First-principles data

| crystal | space group | case | theory | result |
|---|---|---|---|---|
| kalsilite (KAlSiO4) | P63 | +2% biaxial strain parallel to (0001) | PBEsol | strain energy 3.572 meV per atom; average in-plane normal stress (+ tensile, − compressive) 2.175 GPa |
| CuIn2Al3O8 | Cm | -0.8% biaxial strain parallel to (001) | PBE | mean atomic volume 11.3 A^3/atom |